Computed values

Rb3CoAg2H9 [R-3m] by r²SCAN => interband contribution to ε2 at 0.5 eV 10, interband contribution to ε2 at 0.75 eV 8.0, interband contribution to ε2 at 1 eV 3.1, interband contribution to ε2 at 1.25 eV 2.2, interband contribution to ε2 at 1.5 eV 0.86, interband contribution to ε2 at 2 eV 1.9
Ca7Co4Sn13 [P4/m] by r²SCAN => density of electronic states at εF 0.47 per eV per atom
NaTlCaO3 (sodium thallium calcium oxide) [P21/m] by r²SCAN => electric field gradient Vzz at Ca 1.56 ×10²¹ V/m², EFG asymmetry parameter η at the Ca site 0.16, Ca quadrupolar coupling constant CQ (absolute value) 1.54 MHz, frequency of the uppermost Ca NQR line 0.330 MHz
KIF2 [R-3m] by r²SCAN => VB1–VB2 splitting 0.00 eV
KNa2YCl6 [R3] by r2SCAN+rVV10 shifted to the HSE06 gap => long-wavelength index of refraction 1.62, electronic dielectric constant 2.63, 589 nm refractive index 1.64, birefringence in the long-wavelength limit 0.001, Δn at 589 nm 0.001, reciprocal dispersive power 45
BaAg(SO4)2 [C2/m] by r²SCAN => K/G 2.70, longitudinal acoustic velocity 4.05 km s⁻¹, sound velocity vT (shear mode) 2.02 km s⁻¹, average acoustic velocity 2.26 km s⁻¹, ΘD 272 K, minimum lattice contribution to the thermal conductivity 0.74 W m-1 K-1
NbRh2Zn intermetallic [Pmmn] by r²SCAN => ρ × λ (worst axis) 21.2 ×10⁻¹⁶ Ω m²
C8H6Br2Cl2CuN4 [P21/c] by r2SCAN+rVV10 => modulus of rigidity 8.2 GPa, Young's modulus E 21.0 GPa, lateral contraction ratio ν 0.28, volumetric mass density 2.48 g cm⁻³, bulk modulus (K) 14.1 GPa, universal anisotropy 2.6
LaZrAsO [P4/nmm] by r²SCAN => As 4s PDOS per atom integrated over occupied states 1.6, occupied As 4s band center relative to the Fermi level -11.02 eV, As 4p PDOS per atom integrated over occupied states 3.8, occupied As 4p band center relative to the Fermi level -2.96 eV, O 2p PDOS per atom integrated over occupied states 4.7, occupied O 2p band center relative to the Fermi level -4.16 eV
Ta3Nb3B4 [Amm2] by r²SCAN => incompressibility 259 GPa
BaSi6ON8 [Imm2] by r2SCAN shifted to the HSE06 gap => long-wavelength index of refraction 1.95, electronic dielectric constant 3.79, 589 nm refractive index 1.98, birefringence in the long-wavelength limit 0.012, Δn at 589 nm 0.012, reciprocal dispersive power 46
Y3MgN [R-3c] by r²SCAN => mean ε2 over 800–2500 nm (interband only, no Drude term) 20
FrK2Cu3As2 [R-3m] by r2SCAN+rVV10 => energy above the ground-state hull 0.0 meV atom⁻¹, volumetric mass density 5.17 g cm⁻³, energy of formation including the spin-orbit interaction -0.376 eV per atom
Sb4O7 [P-1] by r²SCAN => elastic stiffness C45 -10.2 GPa, elastic stiffness C46 7.6 GPa, elastic stiffness C56 -3.8 GPa
CrFe5 intermetallic [Cmmm] by r²SCAN => mean ε2 over 800–2500 nm (interband only, no Drude term) 47
RbK2PuF6 [P21/c] by r²SCAN => separation of the two highest valence bands in the VBM spin channel 0.00 eV
Cs2CoAuI6 (cesium cobalt gold iodide) [Fmmm] by r2SCAN+U+rVV10 => size of the spin moment per cobalt atom with spin-orbit interaction included 2.37 μ_B, size of the spin moment per gold atom with spin-orbit interaction included 0.16 μ_B
Y2MgAu4In intermetallic [P4/mmm] by r²SCAN => spectral width of the indefinite-permittivity range 0.00 eV, mean ε2 over 800–2500 nm (interband only, no Drude term) 37
Y2Sc5 [C2/m] by r²SCAN => average Bader volume per Y atom 27.0 Å3, average Bader volume per Sc atom 27.8 Å3
KPdU2S4 (potassium palladium uranium sulfide) [Cmcm] by r²SCAN => magnetisation μ0M 0.31 T, spin polarization of the density of states at the Fermi level 100 %
K2Sb(SO4)F3 [P212121] by r²SCAN => nearest-neighbour S–O distance 1.46 angstrom, nearest-neighbour Sb–F distance 1.96 angstrom, nearest-neighbour K–O distance 2.66 angstrom, nearest-neighbour K–F distance 2.67 angstrom
Mn2NiP (manganese nickel phosphide) [I-4] by r²SCAN => Mn 3d PDOS per atom integrated over occupied states 5.6, occupied Mn 3d band center relative to the Fermi level -3.03 eV, Ni 3d PDOS per atom integrated over occupied states 8.9, occupied Ni 3d band center relative to the Fermi level -2.47 eV, P 3p PDOS per atom integrated over occupied states 4.1, occupied P 3p band center relative to the Fermi level -5.34 eV
Ca2VO4 (calcium vanadium oxide) [I-42d] by r2SCAN+U => mh (∥ ab) 32 m_0, c-axis hole mass mh,c 26 m_0
Mg8Zn2In intermetallic [Immm] by r²SCAN => plasma frequency 5.86 eV, r.m.s. Fermi speed 9.42 ×10⁵ m/s, λ × ρ0 14.1 ×10⁻¹⁶ Ω m², lowest free-carrier plasma energy 5.63 eV, highest plasma frequency ωp in any direction 6.19 eV, product of resistivity and electron mean free path along the most favourable axis 12.9 ×10⁻¹⁶ Ω m²
Co4Ir5 intermetallic [Immm] by r²SCAN => net spin moment 0.00 Bohr magnetons per atom
BiAuS2 (bismuth gold sulfide) [R-3m] by r2SCAN+rVV10 => enthalpy of formation -0.21 eV per atom
Sc4MgC2S [P-6m2] by r²SCAN => Sc 3d PDOS per atom integrated over occupied states 1.7, occupied Sc 3d band center relative to the Fermi level -2.61 eV, C 2p PDOS per atom integrated over occupied states 3.6, occupied C 2p band center relative to the Fermi level -2.25 eV, S 3p PDOS per atom integrated over occupied states 4.8, occupied S 3p band center relative to the Fermi level -4.32 eV
Li3CeCl7 (lithium cerium chloride) [Cm] by r2SCAN+rVV10 => enthalpy of formation -2.15 eV per atom
Rb3PrBi2S6 (rubidium praseodymium bismuth sulfide) [C2/m] by r2SCAN+rVV10 (remark: 4f levels left out) => energy above the ground-state hull 0.0 meV atom⁻¹, volumetric mass density 4.85 g cm⁻³, energy of formation including the spin-orbit interaction -1.281 eV per atom
Ba3Ag4Sn2 intermetallic [C2/m] by r²SCAN => 5d-projected local density of states at the Fermi level per eV per barium atom 0.39, 4d-projected local density of states at the Fermi level per eV per silver atom 0.044, 5s-projected local density of states at the Fermi level per eV per tin atom 0.025, 5p-projected local density of states at the Fermi level per eV per tin atom 1.02
C14H14F6N2O6S2 [P-1] by r2SCAN+rVV10 => C 2p PDOS per atom integrated over occupied states 2.6, C 2p-band center vs. VBM (occupied states) -4.72 eV, H 1s PDOS per atom integrated over occupied states 0.6, H 1s-band center vs. VBM (occupied states) -5.18 eV, O 2p PDOS per atom integrated over occupied states 4.8, O 2p-band center vs. VBM (occupied states) -2.48 eV
SrCuIn2 [Cmcm] by r²SCAN => average Bader volume per Sr atom 20.7 Å3, average Bader volume per Cu atom 19.4 Å3, average Bader volume per In atom 29.2 Å3